| compound | symmetry | functional | result |
|---|---|---|---|
| ScHfZr2As4 | P2/m, monoclinic | r2SCAN | mean Sc Bader volume 10.9 Å3; mean Hf Bader volume 14.2 Å3; mean Zr Bader volume 14.5 Å3; mean As Bader volume 26.7 Å3 |
| Pd12Cu3Sn | P4/mmm, tetragonal | r2SCAN | mean Pd Bader volume 15.4 Å3; mean Cu Bader volume 11.3 Å3; mean Sn Bader volume 14.9 Å3 |
| ZrTaN | P4/nmm, tetragonal | r2SCAN | mean Zr Bader volume 12.5 Å3; mean Ta Bader volume 18.4 Å3; mean N Bader volume 12.5 Å3 |
| AmICl | Pnma, orthorhombic | r²SCAN+rVV10 | mean Am Bader volume 23.0 Å3; mean I Bader volume 38.9 Å3; mean Cl Bader volume 25.4 Å3 |
| FrAuBr3 | I4/mmm, tetragonal | r²SCAN+rVV10 | mean Fr Bader volume 43.1 Å3; mean Au Bader volume 21.5 Å3; mean Br Bader volume 34.9 Å3 |
| pyrochlore Hg2Mn2SF6 | - | r²SCAN+U | mean Hg Bader volume 19.7 Å3; mean Mn Bader volume 10.1 Å3; mean S Bader volume 20.8 Å3; mean F Bader volume 14.4 Å3 |
| MgRu3Si2 | P4/mmm, tetragonal | r2SCAN | mean Mg Bader volume 5.1 Å3; mean Ru Bader volume 18.3 Å3; mean Si Bader volume 9.5 Å3 |
| WAlSi | Fdd2, orthorhombic | r2SCAN | mean W Bader volume 20.6 Å3; mean Al Bader volume 5.5 Å3; mean Si Bader volume 16.4 Å3 |